First-principles data

With r²SCAN on HSE06 geometries, we obtain for the C(Si)–C(i) center in silicon (charge -1, spin 1/2, about C2v symmetry, nucleus: Si with 4 Si at 2.34 to 2.36 Å, 3.43 Å from the atom with the most spin, mean of 4 alike) (remark: the isotropic part lacks core polarization) a ²⁹Si Fermi contact term of -33.3 MHz and an axial component b of the ²⁹Si hyperfine tensor (A∥ = a + 2b) of -3.29 MHz.